Q: What does r2SCAN give for an O atom (bonded to 1 In and 2 Ga; to 2 In and 2 Ga without the defect; 1.89 Å from the defect) at interstitial H (charge -1; as a hydroxyl; nearest metals Ga at 2.3 Å, Ga at 2.4 Å, Ga at 2.6 Å, Ga at 3.0 Å and In at 3.3 Å) in amorphous In-Ga-O with In:Ga = 1:2 (remark: such values missed their lab check; a learned potential made the glass; metals trap two of the electrons, and in HSE06 such forms are almost never as stable as charge +1)?
A: The NQCC C_Q for ¹⁷O is 5.30 MHz and the quadrupolar asymmetry parameter η$_Q$ is 0.58.

Q: What does HSE06 on r2SCAN geometries give for an O atom (bonded to 1 In and 2 Ga; to 1 In and 1 Ga without the defect; 3.83 Å from the defect) at interstitial H (charge -1; as a hydroxyl; nearest metals Ga at 2.6 Å, In at 2.7 Å, Ga at 2.8 Å, Ga at 2.9 Å and Ga at 3.2 Å) in amorphous In-Ga-O with In:Ga = 1:5 (remark: such values missed their lab check; a learned potential made the glass; metals trap two of the electrons, and in HSE06 such forms are almost never as stable as charge +1; includes a lasting rearrangement of the glass)?
A: The NQCC C_Q for ¹⁷O is 6.10 MHz.